Calculated properties

We ran hybrid DFT (HSE06) on Ti3NbCo4Cu2 (Amm2, no. 38) and found that its formation energy is 0.0 eV/atom.
We ran DFT (LDA) on a (11-20) slab of ordered In0.2Al0.8As0.2Sb0.8 (R3m, no. 160) (slab thickness = 4.3 Å) (remark: doubtful: it includes the strain energy of another functional's geometry) and found that its surface energy is 0.6 J/m2.
When Ru at the Si position in Bi2Si3O9 (P6_3/m, no. 176) (1 out of 6) is calculated with hybrid DFT (HSE06), the calculated widest gap near the Fermi level is 2.972 eV and the calculated gap between filled and empty levels is 2.972 eV.
We ran r2SCAN+SOC on CsAlH2 (Cmcm) and found that its calculated smallest direct gap is 1.039 eV.
When Sr2AlBiO6 (I4/m) is calculated with hybrid DFT (HSE06), the volume is 12 Å³/atom.
When a (110) slab of ZrTiPdIn (P4mm, no. 99) (slab thickness = 6.4 Å) is calculated with DFT (r2SCAN), the work function is 4.1 eV.
We ran HSE03 on a (110) slab of NiAu3 (P4/mmm, no. 123) (slab thickness = 8.2 Å) (remark: doubtful) and found that its density of states within about 0.2 eV of the Fermi level is 0.490 states/eV per atom.
We ran mBEEF on Ga at the Al position (site 3 of 4) in NbMoCoAl9 (P312, no. 149) (1 out of 27) and found that its density of states within about 0.4 eV of the Fermi level is 0.572 states/eV per atom.
When FeCoPt6Cu8 (P-1, no. 2) is calculated with WC, the density of states within about 0.4 eV of the Fermi level is 0.646 states/eV per atom, the spin polarisation near the Fermi level is -36.91 % and the largest spin moment on one atom is 2.924 μB.
When Ag2CdO4 (C2/c) is calculated with hybrid DFT (HSE06), the lattice constant a is 5.905 Å and the lattice constant c is 9.984 Å.
We ran DFT (r2SCAN) on TiAu4Zn3 (Cmmm) and found that its lattice constant a is 6.739 Å, its lattice constant b is 13.14 Å, its lattice constant c is 2.892 Å, its density is 13.38 g/cm³, its mean distance to the nearest neighbour is 2.731 Å and its mean distance from Ti to its 12 nearest neighbours is 2.890 Å.
We ran DFT-PBEsol on P at the O position in a sheet of HPbOI (doped with 16.7% phosphorus) (remark: doubtful) and found that its work function is 4.6 eV.
We ran DFT-PBEsol on a (10-10) slab of W2Fe3Si (P6_3/mmc, no. 194) (slab thickness = 8.1 Å) and found that its density of states within about 0.2 eV of the Fermi level is 1.241 states/eV per atom, its spin polarisation near the Fermi level is -28.13 % and its largest spin moment on one atom is 2.289 μB.
We ran DFT-PBEsol on the (101) surface of Ti4Rh5Al (P4/mmm) (8.6 Å film) and found that its work function is 3.9 eV.
We ran DFT-PBEsol on a thin (100)-oriented layer of YIn6 (thickness ~10 Å, Sn replacing the outermost In atoms) and found that its density of states within about 0.2 eV of the Fermi level is 0.521 states/eV per atom.
We ran DFT (LDA) on nickel disilicide (I4/mmm, no. 139) (with -0.75% equibiaxial strain applied parallel to (001)) and found that its density of states within about 0.4 eV of the Fermi level is 0.286 states/eV per atom.